Simulation summary

Crystal, Symmetry, System, Theory, Result
Sn4Ge5Si5, R3m, +2% biaxial strain in the (0001) plane, DFT (PBEsol), strain energy 8.406 meV atom⁻¹; direction-averaged in-plane stress σip (positive for tension) 2.682 GPa
ZrRu6Si5, Cmmm, -, DFT (PBEsol), frequency of the lowest Γ-point optical mode (negative values denote imaginary frequencies) 84.43 cm-1
C₄H₆N₄O₃Se₂, P1̄, -, rVV10, V/N 11 Å^3/atom
LiICl₂, P6₃/mmc, 0.5 GPa, DFT (r2SCAN), effective mass of electrons 0.54 mₑ